Calculated properties

At the PBEsol ΔSCF on r2SCAN+rVV10 geometries level, an F atom (bonded to 2 Hf of the surface; F-surface Hf 2.11 to 2.12 Å) of reacted hexafluorobutadiene (split into C4F4 (on Hf and O) and 2 × F (on Hf)) on bare monoclinic HfO2(001) (coverage 0.95 per nm²) (remark: its lab check passed, but had no case like this; the surface is metastable, as it has a lower form; other products may be lower) shows a core-level F 1s binding energy (from the vacuum level of the adsorbate-free surface, calibrated to one measured line) of 690.72 eV.